Simulation summary

## Ru(CH2C(CH)CH2)(CO)3 adsorbed on Ru(0001) precovered with 12.6 O per nm², 1.59 nm² cell
rev-vdW-DF2 results
net atoms-in-molecules (AIM) charge of the adsorbate: 0.21 e
work function shift upon adsorption: -0.86 eV
largest harmonic frequency of the adsorbed species: 3145 1/cm

## CH adsorbed on Ni/Si-terminated NiSi(111), 1.16 nm² cell
rev-vdW-DF2 results
remark: not checked against measurements; the surface itself rearranges
mean formation energy per adsorbate at 6.9 per nm², against CH4(g) and H2(g): 1.22 eV
mean formation energy per adsorbate at 10.4 per nm², against CH4(g) and H2(g): 1.33 eV
mean formation energy per adsorbate at 11.2 per nm², against CH4(g) and H2(g): 1.42 eV
mean formation energy per adsorbate at 12.1 per nm², against CH4(g) and H2(g): 1.56 eV

## dissociation of adsorbed Si2Cl6 into 2 adsorbed SiCl3 on the Si-terminated Mo5Si3(110) surface
rev-vdW-DF2 results
remark: not checked against measurements
ΔE_rxn (species adsorbed separately): -1.85 eV

## amorphous gallium zinc oxide with an atomic Ga:Zn ratio of 1:1, Zn atom (with a share of the trapped electrons; neighbours O at 1.98, 2.00 and 2.00 Å; nearest metal Ga at 2.33 Å; 4.2 Å from the defect) at interstitial H (charge -1; as a hydroxyl; nearest metals Zn at 2.3 Å, Ga at 2.3 Å, Ga at 2.5 Å, Ga at 3.2 Å and Zn at 3.3 Å)
r²SCAN ΔSCF results
remark: not checked against measurements; a learned potential made the glass; it may ionize in a larger cell; metals trap two of the electrons, and in HSE06 such forms are almost never as stable as charge +1; includes a lasting rearrangement of the glass; without the cell's charged background, about 0.2 eV higher per unit of positive charge
XPS chemical shift ΔEb of the Zn 2p level relative to its mean in the defect-free film: -0.58 eV

## dissociative attachment of a free electron to ZrCl4 (gas phase, products ZrCl3⁻ and Cl)
CCSD(T)//ωB97X-D3(BJ) results
remark: not checked against measurements; a ground state's spin is unsure
Eth (thermochemical, 0 K): 3.43 eV

## single interstitial Ca atom in a-AlN, mean over cells' lowest sites
DD-PBE0 on r²SCAN geometries results
remark: not checked against measurements; a learned potential made the glass; a charge between them is left out, as it didn't stay on the guest
(2+/0) level relative to the valence band maximum: 2.52 eV

## ZnF2(110), reaction Zn* + 2 F* + 2 CO(g) → Zn vacancy + ZnF2(CO)2(g) at a top Zn atom (originally bonded to 5 F), 1.65 nm² cell
HSE06-D3(BJ)//r²SCAN+rVV10 results
remark: not checked against measurements
overall reaction energy, normalised to the number of atoms removed: 3.16 eV

## gas-phase dissociative electron attachment e⁻ + MoCl4(NEtMe) → MoCl3(NEtMe)⁻ + Cl
r²SCAN-D4//ωB97X-D3(BJ) results
remark: not checked against measurements
Eth (thermochemical, 0 K): 0.63 eV

## HfOs (Pm-3m), r2SCAN structure
DFT-r2SCAN results
resistivity–mean free path product, constant-λ approximation: 27.8 ×10⁻¹⁶ Ω m²

## N_O defect in amorphous InGaZnO4 with a low mass density of 5.24 g cm⁻³, at an O site originally bonded to Ga at 1.86 Å, Ga at 1.88 Å, Zn at 2.04 Å
DFT-HSE06 results
remark: a learned potential made the glass; not checked against measurements, and a related check on crystals missed; one site in one model
(+/−) level relative to the valence band maximum: 1.66 eV

## isolated system of one neutral rubidium atom and one neutral mercury atom, lowest electronic state found, relative to the separate atoms
scalar-relativistic LDA results
remark: not checked against measurements
interaction potential at an internuclear distance of 0.8 Å: 664.0 eV
interaction potential at an internuclear distance of 0.9 Å: 408.7 eV
interaction potential at an internuclear distance of 1 Å: 256.4 eV
interaction potential at an internuclear distance of 1.1 Å: 164.7 eV
interaction potential at an internuclear distance of 1.2 Å: 108.2 eV
interaction potential at an internuclear distance of 1.3 Å: 72.40 eV

## rock-salt MgO supercell with 4 of its 16 Mg atoms replaced by Be, one quasi-random cell, (001) film at 0% biaxial strain, space group P1
DFT (LDA) results
remark: not checked against measurements
strain energy referenced to the fully relaxed, stress-free cell: 0.0 meV per formula unit
mean in-plane stress (positive for tension): 0.0 GPa

## cubic C (carbon) (Fd-3m), shear displacement of 1/2[1-10] across the (111) slip plane, in the shuffle set, with 10×10²⁰ free holes per cm³
LDA on r²SCAN geometries results
remark: not checked against measurements
unstable stacking fault energy γ_usf with in-plane relaxation also allowed: 9012 mJ/m²

## isolated system of one neutral hydrogen atom and one neutral phosphorus atom, lowest electronic state found, relative to the separate atoms
scalar-relativistic r²SCAN results
remark: not checked against measurements
interaction potential at an internuclear distance of 1.2 Å: -2.514 eV

## a-In–Ga–Zn–O with cation ratio In:Ga:Zn = 2:3:1, In atom (neighbours O at 2.10, 2.11, 2.13, 2.15, 2.26 and 2.29 Å; nearest metal Zn at 2.81 Å; 4.74 Å from the defect) at an O vacancy (charge +1; the missing O was bonded to 1 In, 1 Ga and 2 Zn; nearest metals Zn at 1.9 Å, Zn at 1.9 Å, Ga at 2.0 Å, In at 2.4 Å and In at 3.3 Å)
HSE06 on r²SCAN geometries results
remark: a learned potential made the glass; the structure isn't a minimum in HSE06; this form is never the stable one in HSE06
Ns↑ − Ns↓ in the atom's PAW sphere: 0.002 electrons
atomic p spin population (PAW sphere): 0.001 electrons
nd↑ − nd↓ in the atom's PAW sphere: 0.001 electrons

## C2H4 adsorbed on the Cu(111) surface
optB88-vdW//rev-vdW-DF2 results
remark: the same calculation in rev-vdW-DF2 missed its lab check
adsorption energy, with more negative values meaning stronger binding: -0.43 eV
ΔE_form (ref. CH4(g) and H2(g)): 1.89 eV

## a free-standing (011) film of 8 cation layers cut from polar orthorhombic (Pca21) Hf0.5Zr0.5O2, polar axis c, Hf and Zr in alternate planes, with 1 NH3 taken up on each face per 37 Å² cell
PBEsol on r²SCAN+rVV10 geometries results
remark: not checked against measurements; includes the effect of the field from its faces' net charge; it may have no barrier to the lower form; rough, as the bare film leaves this phase; only metastable
adsorption energy per NH3 relative to the bare film (negative if favorable): -0.313 eV

## amorphous Si3N4 with 4.3 NH2 and 4.3 NH per nm², reaction N-H* + SiH3Cl → N-SiH3* + HCl, 1.16 nm² cell, gas at 10 Pa
transition-state theory on rev-vdW-DF2//r²SCAN+rVV10 results
remark: this method missed its lab check on sticking probabilities; its edge-sharing tetrahedra may be unusually reactive; one patch of a glass that a learned potential made; the slab has a lower form
Arrhenius activation energy of the reaction from the adsorbed state at 250 °C: 0.64 eV
common logarithm of the forward reaction rate coefficient (per second, from the adsorbed state) at 250 °C: 6.7
log10 of the reaction probability per impingement at T = 250 °C: -3.9

## the reaction CH3C* + O* → CH2C* + OH* on Ir(211)
harmonic transition-state theory on rev-vdW-DF2 results
remark: this method missed its lab check on barriers
200 °C forward rate constant per site at unit coverages, log10(k/s⁻¹): -0.4
300 °C forward rate constant per site at unit coverages, log10(k/s⁻¹): 1.8
400 °C forward rate constant per site at unit coverages, log10(k/s⁻¹): 3.4
log10 of the reverse rate constant in s⁻¹ at 300 °C, per site at unit coverages: 3.3

## SiO2 (amorphous, ordinary density, from bond switching), reaction Si-O + NH3 → Si-NH2 + H-O of one molecule with one Si-O bond, at one 1.62 Å bond picked as typical, with the attacked Si bonded to 4 O, and the leaving O to 2 Si at an angle of 157° to the bond
r²SCAN+rVV10 results
remark: not checked against measurements; the glass is a bond-switching model
insertion energy of the intact molecule from the gas phase to a site beside the bond in the empty glass: -0.28 eV

## gaseous MnO(OH), name: hydroxooxomanganese
ωB97M-V without VV10//ωB97X-D3(BJ) results
remark: not checked against measurements; spin-contaminated
average static electronic dipole polarizability: 5.63 Å3

## Y/Nb-codoped HfO2 in the antipolar Pbca phase, 6.25 cation% Y and 6.25 cation% Nb, stress-free, one quasi-random Hf28Y2Nb2O64 cell
r²SCAN+rVV10 results
effective coordination number of O: 3.4
mean bond length around O: 2.130 angstrom

## zinc-blende AlAs (F-43m), Au on Al's site
DFT-HSE06 results
minimum Au–As interatomic distance in charge state -2: 2.47 angstrom
displacement of Au from the lattice site in charge state -2: 0.15 angstrom

## boron at the coincidence-lattice interface of copper (111) with the nitrogen-terminated (111) face of TiN, one solute atom per 0.66 nm², matched at 4:3 surface cells, rotated by 30°, TiN strained by -2.4% and -2.4%
RPBE results
remark: not checked against measurements; an idealized interface, with no sites tried inside the TiN
E_seg,min (from a bulk Cu interstitial site, negative if bound): -1.46 eV